First-principles data

CrHfN$_3$Ti [P3m1], +2% equibiaxial strain in (0001) by SevenNet-0 (machine-learned potential) → E(ε) − E(0) 10.19 meV atom⁻¹, average in-plane stress (tensile positive) 7.997 GPa
CuRuIrNi [F-43m] by PBEsol → density ρ 13.66 g/cm3, average nearest-neighbor distance 2.541 Å, lattice constant a 5.868 Å, average Ir-site bond length (8 nearest neighbors) 2.541 Å
orthorhombic FeSe [Cmme], +1.5% equibiaxial strain in (001) by rVV10 → net magnetic moment μ 0.0 μ_B/atom
PbTe$_2$Zn [R3m] by PBEsol → average electron effective mass 0.38 m_e
CdO$_3$Zn$_2$ [P3m1], +1% equibiaxial strain in (0001) by MACE-MPA-0 (machine-learned potential) → E(ε) − E(0) 1.339 meV atom⁻¹, average in-plane stress (tensile positive) 1.540 GPa
HgTe$_2$Zn [R3m] by LAK → computed band gap E$_g$ 0.3 eV
Ga2Al3P4As [R3m] by MACE-MPA-0 (machine-learned potential) (remark: without LO-TO splitting) → highest optical phonon frequency at Γ 439 cm^-1
GaN$_2$Sc [P4/mmm] by SevenNet-0 (machine-learned potential) → ΔH$_f$ -1.0 eV atom⁻¹
CHfNV [R3m] by PET-OMat-S (machine-learned potential) → cell volume per atom 11 Å³ per atom
GeO$_6$Si$_2$ [C222], +3% equibiaxial strain in (001) by PBE → first-shell Si bond distance (max.) 1.634 Å, perpendicular strain ε$_⊥$ along the (001) normal -3.836 %
Ti4S7Se [Pm] by PBE → density of states within about 0.4 eV of the Fermi energy 0.232 states/eV per atom
C-type O$_3$Y$_2$ by LDA → computed band gap E$_g$ 4.1 eV; vs expt.: band gap 5.7 eV
gamma-InSe, -2% uniaxial deformation along [0001] by PBE+D3(BJ) → computed band gap E$_g$ 0.2 eV; vs expt.: unstrained InSe (γ, R3m): band gap 1.25 eV (single crystal, 298 K, PL peak energy, exfoliated multilayer flake about 20 nm thick, photoluminescence)
AlGa$_2$InO$_6$ [R3] by PBEsol → computed direct gap E$_g$,dir 2.501 eV
AgBiSr [P6$_3$/mmc], +1.12% [11-20]/[0001] shear strain by LDA → E(ε) − E(0) 0.289 meV atom⁻¹, shear stress 0.297 GPa
AsGa$_2$Sb [P3m1] by PBE → cell volume per atom 27 Å³ per atom
Ga$_2$Te$_3$ [R-3m] by PBE+D3(BJ) → density ρ 6.718 g/cm3, average nearest-neighbor distance 2.792 Å, lattice constant a 4.071 Å, c 26.98 Å, average Ga-site bond length (6 nearest neighbors) 2.854 Å; vs expt.: Ga2Te3 (zinc blende, F-43m): density 5.57 g/cm³
diamond-cubic Ge [Fd-3m] by GFN1-xTB (tight binding) → Voigt–Reuss–Hill shear modulus 32.91 GPa, Hill Young's modulus E$_H$ 85.26 GPa, C$_{11}$ 104.1 GPa, C$_{12}$ 52.16 GPa, C$_{44}$ 38.57 GPa, Poisson's ratio from the Hill-averaged bulk and shear moduli 0.295; vs expt.: shear modulus 52 GPa (300 K, sqrt(C44(C11-C12)/2) from single-crystal constants), Young's modulus 131.6 GPa (isotropic aggregate from single-crystal data), C11 129.2 GPa (diamond, single crystal), C12 47.9 GPa (diamond, single crystal), C44 66.7 GPa (diamond, 298 K), Poisson's ratio 0.27 (diamond, 300 K)
MoNW [I4$_1$md], +1% uniaxial deformation along [110] by PBEsol → lattice constant a 4.254 Å, c 7.886 Å, density ρ 13.67 g/cm3, average nearest-neighbor distance 2.084 Å, shortest N nearest-neighbour distance 2.083 Å, first-shell N bond distance (max.) 2.130 Å
C$_2$NbTa [P3m1] by PBEsol (remark: doubtful: it includes the strain energy of another functional's geometry) → ΔH$_f$ -0.7 eV atom⁻¹
CuInTe2 [R3m] by MS2 → density of states within about 0.2 eV of the Fermi energy 0.102 states/eV per atom
NbMoN2 [P-6m2], at 5 GPa by MACE-MPA-0 (machine-learned potential) → cell volume per atom 10 Å³ per atom
WMo3S3Se5 [P3m1], +3% biaxial strain in the (0001) plane, other dimensions held by PBE+D3(BJ) → hole conductivity effective mass (directional harmonic mean) 0.876 m_e, E(ε) − E(0) 24.73 meV atom⁻¹, average in-plane stress (tensile positive) 6.732 GPa
SSeSn [P2$_1$/m], -0.8% equibiaxial strain in (100) by PBE+D3 → computed direct gap E$_g$,dir 0.830 eV